Simulation summary

We ran PBEsol + Boltzmann transport with a constant relaxation time on Bi$_{5}$TiLa$_{3}$ (space group P6$_{3}$/mcm) (r2SCAN structure) (remark: the same calculation in r2SCAN missed its lab check on Hall coefficients for a constant mean free path; without dispersion, so weakly bound layers or chains may lie too far apart; the mean Hall coefficient's sign depends on the scattering that is assumed; so anisotropic that a polycrystal's value can lie far from the mean) and found that its normal Hall coefficient at 295 K (low field along a, negative for n-type conduction) is 11.4 ×10⁻¹⁰ m³/C, its ordinary Hall coefficient R$_{0}$ in the low-field limit (T = 295 K, H ∥ c, negative for electrons) is -19.4 ×10⁻¹⁰ m³/C and its orientation-averaged normal Hall coefficient at 295 K (low field, negative for n-type conduction) is 1.15 ×10⁻¹⁰ m³/C. We ran ωB97M-V//PBE0-D3(BJ) on the gas-phase reaction Cr(iPr-amd)3 + H2O → Cr(OH)(iPr-amd)2 + HiPr-amd (iPr-amd: N,N'-diisopropylacetamidinato) (remark: not checked against measurements) and found that its ΔH$_{rxn}$ at 298 K is 76.5 kJ/mol, its Gibbs free energy change of the reaction at 298 K and 1 bar is 46 kJ/mol, its Gibbs free energy change of the reaction at 500 K and 1 bar is 28 kJ/mol and its Gibbs free energy change of the reaction at 700 K and 1 bar is 11 kJ/mol. We ran PBE0-D3(BJ)//ωB97X-D3(BJ) on gaseous Mo(NtBu)(NH2)⁻ (triplet, anion of: amido(tert-butylimido)molybdenum) (remark: the singlet is spin-contaminated, so the true gap is probably about twice this) and found that its E(singlet) − E(triplet) is 0.30 eV. When the gas-phase dissociative electron attachment e⁻ + Sr(C5Me5) → Sr + C5Me5⁻ is calculated with B2GP-PLYP-D3(BJ)//ωB97X-D3(BJ) (remark: not checked against measurements), the thermochemical onset at 0 K is 1.40 eV. When a near-interface Si dangling bond backed by three N, Si$_{3}$N$_{4}$ on the polar faces of Al$_{0.25}$Ga$_{0.75}$N (1.0 Å into the amorphous Si3N4 from interface 2, the N face, (000-1), of Al0.25Ga0.75N against Si3N4, total charge 0, reaction: Si• + H2 → Si-H + H) is calculated with RPBE (remark: one path at one site in one model; the products have a lower arrangement; not checked against measurements), the E$_{FS}$ − E(DB⁰) − E(H$_{2}$, gas) is 1.05 eV. We ran r²SCAN on an O atom (bonded to 1 In, 2 Ga and 1 Zn at 1.87 to 2.28 Å) in amorphous phase of InGaZnO$_{4}$ (3 K/ps quench) (defect-free, quenched sample 8) (remark: such values missed their lab check; a learned potential made the glass) and found that its NQCC C_Q for ¹⁷O is 4.56 MHz and its electric field gradient asymmetry parameter is 0.51. When splitting of CHCO* into co-products CH* and CO* on the (0001) face of ruthenium is calculated with harmonic transition-state theory on r²SCAN+rVV10//rev-vdW-DF2 (remark: the same calculation in rev-vdW-DF2 missed its lab check on barriers), the log10 of the forward rate constant in s⁻¹ at 200 °C is 9.3, the log10 of the forward rate constant in s⁻¹ at 300 °C is 10.1, the log10 of the forward rate constant in s⁻¹ at 400 °C is 10.6 and the log10 k$_{b}$ (s⁻¹ per site, unit coverages) at 300 °C is 0.7. We ran r²SCAN on O interstitial in amorphous In-Ga-Zn-O (In:Ga:Zn = 1:1:4) (at a site where it rests at charge 0 as a peroxide ion, with O bonded to Zn at 2.02 Å, Zn at 2.06 Å, In at 2.62 Å, and O bonded to Zn at 2.03 Å, Zn at 2.05 Å, Zn at 2.10 Å, Fermi level at the conduction band minimum, against ½O2) (remark: a learned potential made the glass; not checked against measurements, and a related check on crystals missed; one site in one model) and found that its formation energy at charge 0 is 0.59 eV and its formation energy at charge -2 is -0.54 eV. When the gas-phase reaction WF6 + SiH4 → WHF5 + SiH3F is calculated with ωB97M(2)//PBE0-D3(BJ) (remark: not checked against measurements), the apparent enthalpy barrier of the single step at 298 K, relative to infinitely separated reactants is 112.0 kJ/mol. When N on O's site in β-Ga2O3 (space group C2/m) (on the O site with 3 Ga neighbours at a mean 1.87 Å, net spin 1 μB at charge 0 and 0 μB at charge -1, in a metastable form at charge -1) is calculated with r²SCAN (remark: the host also self-traps holes; from an extrapolated curve; such barriers missed their lab check, and real ones can be far lower), the hole capture barrier E$_{b}$ (classical, CCD, initial charge state q = -1) is 0.39 eV. When gaseous Co(SiCl3)(CO)2 (name: dicarbonyl(trichlorosilyl)cobalt) is calculated with ωB97M-V//ωB97X-D3(BJ) (remark: not checked against measurements; a ground state's spin is unsure; spin-contaminated), the vertical ionization energy is 8.28 eV and the vertical electron affinity (VEA) is 1.54 eV. When the LuBr$_{2}$ + Br channel of gas-phase LuBr$_{3}$ dissociation is calculated with B2GP-PLYP-D3(BJ)//ωB97X-D3(BJ) (remark: not checked against measurements), the bond cleavage energy at 0 K is 4.53 eV. When Fe on Ti's site in rutile TiO2 (space group P42/mnm) (charge +1, spin 3/2, about C2v symmetry, nucleus: O with 3 Ti at 1.92 to 2.03 Å, 3.54 Å from the atom with the most spin, mean of 2 alike) is calculated with DD-PBE0 on HSE06 geometries (remark: this charge is never the stable one; the ground state is unsure; the sign means little, as η is near 1), the e²qQ/h for ¹⁷O is -1.46 MHz. We ran GGA-PBEsol on vacancy-compensated 12.5 cation% Y-doped HfO$_{2}$ in the polar Pca21 structure (3.12% of O sites vacant, dopants grouped on neighbouring cation sites) (stress-free, Hf28Y4O62 cell) (remark: not checked against measurements) and found that its ε$_{∞}$ (mean) is 4.98. We ran rev-vdW-DF2//r²SCAN+rVV10 on the etch step (*O)3SiF + HF(g) + H2O(g) → (*O)2SiF2 + *OH + H2O(g) (HF breaking the Si-O back bond, with H2O as the proton's relay) on amorphous SiO2 with 4.1 OH per nm² (at a site where one Si atom starts bonded to F at 1.58, O at 1.60, O at 1.61, O at 1.63 Å, 1.45 nm² cell) (remark: not checked against measurements; one patch of a glass that a learned potential made; one site of one small amorphous model; the reference surface relaxed to a lower form; the surface is metastable, as it has a lower form) and found that its total adsorption energy of both molecules before reaction, negative if bound is -1.13 eV, its net reaction energy including product desorption, relative to the separated reactants is -1.30 eV, its reaction energy from the separated reactants to the adsorbed products, before desorption is -1.96 eV and its energy of the desorbed gaseous product relative to its adsorbed state is 0.66 eV. When lone Mo adatom on a suspended 1H-MoS$_{2}$ sheet, one layer thick, where the three S columns around one ring are vacant is calculated with HSE06+rVV10 on r²SCAN+rVV10 geometries (remark: the same calculation in r2SCAN+rVV10 missed its lab check), the binding energy at the most stable site, relative to the free atom (positive = bound) is 5.24 eV, the relative energy of the permeation transition state (reference: isolated atom) is -3.35 eV, the energy of the lowest-energy site referenced to the adatom on the pristine sheet is -4.03 eV and the transition-state energy of through-layer migration, adatom on the pristine layer as reference is -2.14 eV. We ran r²SCAN+rVV10 on the antipolar Pbca phase of HfO$_{2}$ with 12.5% Sn substitution on the cation sublattice (stress-free, one quasi-random Hf28Sn4O64 cell) (remark: not checked against measurements) and found that its relative energy (polar Pca2_1 phase = 0) is -16.9 meV per formula unit. We ran PBE0-D3(BJ)//ωB97X-D3(BJ) on the gas-phase ion-pair formation e⁻ + YMeCl2 → YMeCl⁺ + Cl⁻ + e⁻ (remark: not checked against measurements) and found that its thermochemical onset at 0 K is 7.88 eV. We ran rev-vdW-DF2//r²SCAN+rVV10 on the reaction CoCp2 → CoC5H5* + C5H5* (CoCp2 = bis(cyclopentadienyl)cobalt) on clean Cu(111) (0.88 nm² cell) (remark: not checked against measurements) and found that its adsorbed-product state energy with respect to the isolated reactants (with annealing of the surface) is -1.06 eV. When the loss of one Cl atom from adsorbed TiCl$_{4}$ to the N/Ti-terminated TiN(100) surface, leaving TiCl$_{3}$* and Cl* is calculated with rev-vdW-DF2 (remark: this method puts whole depositions too far uphill), the energy of reaction with all species adsorbed separately is 0.96 eV. When the first intermediate of Si-N bond cleavage by OH⁻ in the silicon nitride cluster model Si(OH)$_{3}$-NHSiF$_{3}$ in aqueous solution (3 further explicit waters, etchant at 1 mol/L, associative path; at this point: adduct) is calculated with B3LYP-D4/C-PCM, the distance between the central Si and the leaving N is 1.865 Å. We ran HSE on O-site N in amorphous In-Ga mixed oxide ([In]:[Ga] = 3:1) (at an O site originally bonded to Ga at 1.93 Å, Ga at 1.93 Å, In at 2.13 Å) (remark: a learned potential made the glass; not checked against measurements, and a related check on crystals missed; the RPA puts such levels lower in energy; one site in one model) and found that its charge-state transition level (+1/-1) under the CBM is 0.36 eV. We ran DLPNO-CCSD(T)/CBS//B3LYP-D4 plus ωB97M-V/SMD solvation with no outer waters on the aqueous equilibrium [TiO(H2O)5]²⁺ + C2H4O2 ⇌ [TiO(C2H4O2)(H2O)4]²⁺ + H2O (ligand, in any protonation state: acetate) (remark: not checked against measurements, and ωB97M-V/SMD's mean absolute error on binding constants is 8.1 log units) and found that its logarithm of the equilibrium constant (log_10 K) at 25 °C is -3.5. We ran transition-state theory on rev-vdW-DF2//r²SCAN+rVV10 on the reaction Ru(tmm)(CO)3 → Ru(tmm)(CO)2* + CO (Ru(tmm)(CO)3 = tricarbonyl(trimethylenemethane)ruthenium) at a full inhibitor layer of 3-hexyne (bound by hexyne + H* → C6H11*; 3.0 per nm²) on hydroxylated monoclinic ZrO$_{2}$($\bar{1}$11) with 4.5 bridging OH nm⁻² (1.33 nm² cell, gas at 10 Pa) (remark: not checked against measurements; from a constrained structure, not a true saddle; with estimated vibrations) and found that its Arrhenius activation energy of the surface reaction starting from the adsorbed state at 250 °C is 4.37 eV, its log10 k$_{fwd}$ (k$_{fwd}$ in s⁻¹, adsorbed reactant) at 250 °C is -29.2 and its log10 of the reactive sticking coefficient at 250 °C is -44.3. We ran r²SCAN ΔSCF on an In atom (with a share of the trapped electrons; neighbours O at 2.16, 2.17 and 2.38 Å; nearest metal Zn at 2.71 Å; 5.19 Å from the defect) at interstitial H (charge -1; as a hydroxyl; nearest metals In at 2.5 Å, In at 2.7 Å, Zn at 2.8 Å, Zn at 2.8 Å and In at 2.9 Å) in In-Ga-Zn oxide (amorphous, 2:1:1 metal atomic ratio) (remark: not checked against measurements; a learned potential made the glass; the structure isn't a minimum in HSE06; metals trap two of the electrons, and in HSE06 such forms are almost never as stable as charge +1; includes a lasting rearrangement of the glass; without the cell's charged background, about 0.2 eV higher per unit of positive charge) and found that its XPS chemical shift ΔE$_{b}$ of the In 3d level relative to its mean in the defect-free film is -0.31 eV. When N replacing O in o-hafnium oxide (space group Pca2$_{1}$) (charge +2, spin 1/2, on the O site with 3 Hf at a mean 2.10 Å, about C1 symmetry, nucleus: Hf with 7 O at 2.08 to 2.28 Å, 3.08 Å from the atom with the most spin) is calculated with PBEsol on HSE06 geometries (remark: the electron may be partly the host's own), the site spin magnetisation (Voronoi-cell integration) is 0.010 electrons. We ran LC-ωPBE-D3(BJ)/SMD//B3LYP-D4 on the cleavage of the Ga–Sb bond by HF in water for the GaCl$_{2}$(H$_{2}$O)-SbH$_{2}$ cluster model of GaSb (3 further explicit waters, etchant at 1 mol/L, a path on which the metal first binds the new group) (remark: this method missed its lab check; the change with temperature is unreliable; the metal has fewer neighbors than in many solids, so may react far more easily than its film; the metal may hold too few waters; ωB97M-V's barriers on metals are below measured ones) and found that its lg(k/s⁻¹) per bond from Eyring theory at 80 °C and c(etchant) = 1 mol/L is 2.1. We ran r²SCAN+rVV10 on BF3 adsorbed on amorphous Al2O3 with 7.2 F per nm² (coverage 0.90 per nm², intact) (remark: one small patch, and a learned potential made the glass; the surface is metastable, as it has a lower form; a bond of the surface opens) and found that its distortion energy of the surface on adsorption is 2.88 eV, its energy cost of distorting the adsorbate from its free geometry to its adsorbed geometry is 2.70 eV, its E$_{int}$ between the deformed adsorbate and surface is -7.04 eV, its nonlocal correlation contribution to the adsorption energy (dispersion) is -0.20 eV, its change in zero-point vibrational energy on adsorption is 0.04 eV and its highest harmonic wavenumber of the adsorbate is 1333 1/cm. We ran LAK on MnP-type IrSi (space group Pnma) (remark: not checked against measurements; the lattice has imaginary phonons at 295 K in one or more functionals) and found that its ρ₀λ product along a (constant mean free path approximation) is 72.9 ×10⁻¹⁶ Ω m², its ρ₀λ product along b (constant mean free path approximation) is 8.26 ×10⁻¹⁶ Ω m², its c-axis ρ₀λ figure of merit in the constant-mean-free-path approximation is 25.9 ×10⁻¹⁶ Ω m² and its orientation-averaged ρ₀λ figure of merit in the constant-mean-free-path approximation is 17.3 ×10⁻¹⁶ Ω m². We ran rev-vdW-DF2 on the sublimation 1/2 Ga2(C8H18As)2(Et)4(s) → GaAsC12H28(g) (C8H18As has SMILES CC(C)(C)[As-]C(C)(C)C) (molecular crystal, space group P2/c, 2 formula units per primitive cell, hypothetical packing copied from the In analogue) (remark: this method missed its lab check on differences between like compounds; this functional's sublimation energies depend on the pseudopotentials) and found that its static energy of sublimation ΔE$_{sub}$, phonons and molecular vibrations excluded is 160.7 kJ/mol and its latent heat of sublimation at 298 K is 153.7 kJ/mol. We ran r²SCAN on O interstitial in amorphous In-Ga-Zn-O (In:Ga:Zn = 2:1:2) (at a site where it rests at charge 0 as a peroxide ion, with O bonded to Zn at 1.94 Å, Zn at 1.95 Å, and O bonded to Ga at 1.90 Å, Zn at 2.10 Å, Fermi level at the conduction band minimum, against ½O2) (remark: a learned potential made the glass; not checked against measurements, and a related check on crystals missed; one site in one model) and found that its formation energy at charge 0 is 0.55 eV and its formation energy at charge -2 is -0.37 eV. When Pt(MeCp)Me3 adsorbed on bare NiSi(010), in the setting Pnma, whose b is the shortest axis (coverage 0.89 per nm², reacted: split into PtC8H13 (on Si) and CH3 (on Si), 1 Pt-C bond opened) is calculated with r²SCAN+rVV10 (remark: not checked against measurements; the thin slab distorts; the surface is metastable, as it has a lower form; other products may be lower), the adsorption energy with surface reaction, referenced to the gas-phase molecule (exothermic negative) is -3.02 eV.